DFT results

At the HSE06 level, Y on Al's site in wurtzite AlN (space group P63mc) (neutral) shows an on-site force constant of Y (softest direction) of 20.0 eV/Å², an on-site force constant of Y (intermediate direction) of 24.9 eV/Å² and an on-site force constant of Y (stiffest direction) of 24.9 eV/Å².
According to r2SCAN, an O atom (neighbours Ga at 1.81 Å (which has 4 O), In at 2.06 Å (5 O), In at 2.14 Å (5 O); 2.72 Å from the defect) at interstitial H (charge -1; as H on metal; nearest metals In at 1.8 Å, In at 2.0 Å, Ga at 3.0 Å, Ga at 3.0 Å and In at 3.1 Å) in a-InGaZnO4 (remark: such values missed their lab check; a learned potential made the glass; usually not the lowest form at this charge; includes a lasting rearrangement of the glass) has a quadrupole coupling C_Q of ¹⁷O of 6.10 MHz and a field-gradient asymmetry η of 0.48.
According to PBEsol (partly with r2SCAN force constants) + T-matrix and Boltzmann transport, the O_{As} defect in aluminum arsenide AlAs (charge state +1, off-center O, free-carrier scattering neglected, defect concentration 1×10²⁰ cm⁻³) (remark: the same calculation in r2SCAN missed its lab check on dopants that give free carriers; the defect's scattering is probably a little low) has a lattice thermal conductivity at 200 K of 35.6 W/(m K), a lattice thermal conductivity at 400 K of 21.4 W/(m K) and a lattice thermal conductivity at 600 K of 15.7 W/(m K).
According to PBE0-D3(BJ)//ωB97X-D3(BJ), the gas-phase EI fragmentation SiCl3 + e⁻ → [SiCl2]⁺ + Cl + 2e⁻ (remark: not checked against measurements) has a thermochemical threshold energy at 0 K of 12.45 eV.